First-principles data

Hf3SiO8 (Fmm2), on the lattice of Hf3TiO8 by DFT (PBEsol) (remark: doubtful) -> effective mass of electrons 1.37 m_e
cubic ZrNbF₆ (Fm-3m) by DFT (PBE) -> D(E) averaged from about 0.2 eV below to about 0.2 eV above EF 1.062 states/eV per atom
orthorhombic Zr₄CN₃ (Pmmm), lattice fixed to that of Ti₄CN₃ by DFT (PBEsol) -> computed bandgap energy 0.0 eV
monoclinic Ti₃VO₈ (Cm), (001) plane strained biaxially by -2% by r2SCAN meta-GGA -> volume 12 Å^3/atom
Ta3NbC4 (I4/mmm) by BLYP -> computed bandgap energy 0.0 eV
TiSeTe (P-6m2) by rev-vdW-DF2 -> ΔEf -0.8 eV per atom
Hf2WSiC4 (P3m1), at 2 GPa by r2SCAN meta-GGA -> D(E) averaged from about 0.2 eV below to about 0.2 eV above EF 0.360 states/eV per atom
trigonal Ga₇AlP₈ (P3m1) by DFT (PBE) -> volume 21 Å^3/atom
hexagonal MgSe (P6₃mc) by PBEsol+D3(BJ) -> computed direct band gap 2.760 eV [experimental value: MgSe (zincblende, F-43m): band gap 4.0 eV]
monoclinic ZnSnF₆ (Pm), (100) plane strained biaxially by +2% by PBE+D3(BJ) -> lattice parameter a 4.175 Å, b-axis length 5.778 Å, c-axis lattice parameter 5.036 Å, mass density 4.518 g cm⁻³, mean distance to the closest neighbouring atom 1.953 Å, shortest Sn–X distance (X in the first shell) 1.974 Å
trigonal PbSiC₂ (P3m1), (0001) plane strained biaxially by -3% by DFT (PBE) -> computed direct band gap 0.313 eV
cubic RhFe (Pm-3m), lattice fixed to that of CoFe by DFT (PBEsol) -> mean distance to the closest neighbouring atom 2.423 Å, average Rh-site bond length (8 nearest neighbors) 2.423 Å